When Na2CuSbS4 (I-42m) is calculated with r2SCAN+rVV10, the density is 3.12 g/cm³, the energy above competing phases is 105 meV/atom and the cohesive energy is 3.32 eV/atom.

We ran r2SCAN+rVV10 on B3Cl3N3Sb (P21) and found that its density is 2.63 g/cm³, its energy above competing phases is 31 meV/atom and its cohesive energy is 5.23 eV/atom.